{"formula": "orthorhombic BaSrHfZrO6", "sg": "Pmmm, #47", "xc": "LDA", "calculated smallest direct gap [eV]": 3.388}
{"formula": "hexagonal WMoS4", "sg": "P-6m2, #187", "case": "-1% [1-100] uniaxial strain", "xc": "PBE+D3(BJ)", "energy relative to the unstrained cell [meV/atom]": 1.385, "uniaxial stress, positive in tension [GPa]": -2.394}
{"formula": "AlB2-type HfB2", "sg": "P6/mmm", "case": "at 16 GPa", "xc": "PBEsol", "change in volume [%]": -5.319}
{"formula": "orthorhombic TaNbO5", "sg": "Pmc2_1, #26", "case": "biaxially strained by -1.2% in the (010) plane", "xc": "PBEsol", "lowest optical phonon at the zone centre (negative if imaginary) [cm⁻¹]": 54.64, "mean electronic relative permittivity": 4.293, "long-wavelength refractive index (mean over directions)": 2.072}